- nickel tin telluride (NiSnTe4) (P2/m): r2SCAN+rVV10 average Bader charge of Ni 0.11 e, average Bader charge of Sn 0.78 e, average Bader charge of Te -0.22 e
- potassium nickel protactinium sulfide (KNiPaS3) (Cmcm): r2SCAN mean atomic volume 23 Å3/atom
- LiNaGeF6 (P312): r2SCAN effective mass of conduction electrons within the a–b plane 0.71 m₀, electron effective mass along [001] 0.72 m₀
- GdKTeSe (R3m): r2SCAN+rVV10 first-neighbor distance r(Gd–Se) 2.93 angstrom, first-neighbor distance r(Gd–Te) 3.10 angstrom, first-neighbor distance r(K–Se) 3.32 angstrom
- intermetallic ZrTi4Rh (C2/m): r2SCAN first-neighbor distance r(Ti–Rh) 2.56 angstrom, first-neighbor distance r(Ti–Ti) 2.70 angstrom, first-neighbor distance r(Zr–Rh) 2.77 angstrom
- barium strontium zirconium sulfide (BaSrZrS4) (I4mm): r2SCAN+rVV10 first-neighbor distance r(Zr–S) 2.47 angstrom, first-neighbor distance r(Sr–S) 2.94 angstrom, first-neighbor distance r(Ba–S) 2.99 angstrom
- yttrium cobalt gallium carbide (Y2CoGaC) (P4/mmm): r2SCAN ε2^inter(0.5 eV) 71, ε2^inter(0.75 eV) 49, ε2^inter(1 eV) 23, ε2^inter(1.25 eV) 26, ε2^inter(1.5 eV) 20, ε2^inter(2 eV) 20
- Ca4GdO10B3 (Cm): r2SCAN shifted to the HSE06 gap refractive index at 589 nm at 19° to the c axis 1.72, index of refraction along b at a wavelength of 589 nm 1.73, refractive index at 589 nm for light polarized at 30° to a 1.75